{"formula": "C10H8Br2Cl2P2Pt", "sg": "P-1", "xc": "rVV10", "remark": "doubtful", "orientationally averaged effective hole mass (harmonic average) [m_0]": 3.228}
{"formula": "orthorhombic Al4Ni3Co", "sg": "#47", "xc": "r²SCAN", "cell volume per atom [A^3/atom]": 11.6}
{"formula": "hexagonal ordered Hf1.5Ti0.5BiAs", "sg": "#187", "xc": "PET-MAD-S 1.6 (machine-learned potential)", "K_0 [GPa]": 105}
{"formula": "trigonal CdNa2STe", "sg": "#156", "xc": "r²SCAN", "theoretical band gap [eV]": 1.90}